Computed values

MnFeCo₃NiPd₂ [C2/m, monoclinic]; HSE06 hybrid DFT (remark: doubtful: it includes the strain energy of another functional's geometry); mixing energy relative to MnFeCo₃Ni₃ and MnFeCo₃Pd₃ in the C2/m structure -4.506 meV per atom